r2SCAN predicts that Mn8Fe3Ni5 (No. 221) has a ρ_calc of 7.75 g/cc, an E_coh per atom of 4.04 eV/atom and an electronic density of states at the Fermi level N(E_F) of 0.505 per eV per atom.